DFT results

F4Sn [C2/c] (P = 2 GPa) was studied in HISS, where its calculated minimum direct band gap equals 6.756 eV.